Task: estimate the ωB97M-V//ωB97X-D3(BJ) result for the gas-phase dissociative electron attachment e⁻ + RuCpEt(CO) → RuCp(CO) + C2H5⁻ (remark: not checked against measurements).
Answer: thermodynamic energy threshold E<sub>thr</sub> at 0 K 3.20 eV

Task: estimate the PBE0-D3(BJ)//ωB97X-D3(BJ) result for the gas-phase dissociative electron attachment e⁻ + PdCl2(PMe3) → PdCl(PMe3) + Cl⁻ (remark: not checked against measurements).
Answer: thermodynamic energy threshold E<sub>thr</sub> at 0 K -0.23 eV

Task: estimate the B2GP-PLYP-D3(BJ)//ωB97X-D3(BJ) result for the CrS<sub>2</sub> + S⁺ + 2e⁻ channel in the electron ionization of gas-phase CrS<sub>3</sub> (remark: not checked against measurements; an electronic state is unsure).
Answer: thermodynamic energy threshold E<sub>thr</sub> at 0 K 14.01 eV

Task: estimate the PBE0-D3(BJ)//ωB97X-D3(BJ) result for dissociative electron capture by gaseous GeCl<sub>2</sub>(OH)<sub>2</sub> to give GeCl(OH)<sub>2</sub>⁻ and atomic chlorine (remark: not checked against measurements).
Answer: thermodynamic energy threshold E<sub>thr</sub> at 0 K 0.97 eV

Task: estimate the r2SCAN-D4//ωB97X-D3(BJ) result for the gas-phase ion-pair formation e⁻ + InMe3(PMe3) → InMe2(PMe3)⁺ + CH3⁻ + e⁻ (remark: not checked against measurements).
Answer: thermodynamic energy threshold E<sub>thr</sub> at 0 K 7.47 eV

Task: estimate the ωB97M-V//ωB97X-D3(BJ) result for the gas-phase dissociative electron attachment e⁻ + SOF4 → SF4 + O⁻ (remark: not checked against measurements).
Answer: thermodynamic energy threshold E<sub>thr</sub> at 0 K 2.12 eV

Q: What does PBE0-D3(BJ)//ωB97X-D3(BJ) give for the gas-phase EI fragmentation ZnHCl + e⁻ → [ZnCl]⁺ + H + 2e⁻ (remark: not checked against measurements)?
A: The thermodynamic energy threshold E<sub>thr</sub> at 0 K is 12.22 eV.

Task: estimate the PBE0-D3(BJ)//ωB97X-D3(BJ) result for fragmentation of a free NbF molecule into the Nb⁻ anion and atomic fluorine upon electron capture (remark: not checked against measurements; an atom's spin-orbit lowering may be too small).
Answer: thermodynamic energy threshold E<sub>thr</sub> at 0 K 5.20 eV